{"compound": "indium zinc oxide (amorphous, 1 In per 3 Zn)", "system": "81 O atoms, quenched structure 2, no defects", "method": "DFT-r2SCAN", "remark": "such values missed their lab check; a learned potential made the glass", "absolute oxygen-17 quadrupolar coupling C_Q averaged over all oxygen atoms [MHz]": 2.33, "mean oxygen-17 quadrupolar coupling magnitude C_Q for the 5 atoms with 3 metal nearest neighbours [MHz]": 4.08, "mean oxygen-17 quadrupolar coupling magnitude C_Q for the 67 atoms with 4 metal nearest neighbours [MHz]": 2.23, "mean oxygen-17 quadrupolar coupling magnitude C_Q for the 9 atoms with 5 metal nearest neighbours [MHz]": 2.13}
{"compound": "α-cristobalite SiO2(101) with 4.9 F per nm²", "system": "reaction Si* + F* + Ga(NMe2)3(g) → Si(NMe2)* + GaF(NMe2)2(g) at a top Si atom (originally bonded to 3 O and 1 F), 1.63 nm² cell", "method": "RPBE//r2SCAN+rVV10", "remark": "not checked against measurements", "ligand-uptake reaction energy [eV]": 0.08}
{"compound": "otherwise hydrogen-covered silicon (001)-(2×1) surface with SB steps in the rebonded configuration", "system": "reaction PH2C(CH3)3(g) → PHC(CH3)3* + H* (dissociative adsorption) at two neighbouring rebonded atoms at a step's foot (bare Si and bare Si), in-plane supercell area 4.73 nm²", "method": "rev-vdW-DF2//r2SCAN+rVV10", "remark": "not checked against measurements", "E_ads before reaction (negative = bound) [eV]": -1.69, "ΔE_rxn from the separated reactants to the product [eV]": -2.79}
{"compound": "surface obtained from the bare (111) face of bixbyite-structured In2O3 by exchanging 3.4 O per nm² for 2 F apiece", "system": "reaction O(surface) + F2(g) → 2 F(surface) + 1/2 O2(g), 1.78 nm² slab cell", "method": "r2SCAN+rVV10", "remark": "not checked against measurements; a rebuilt layer, which a real surface needn't reach", "avg. reaction energy, zero to current coverage [eV]": -5.03}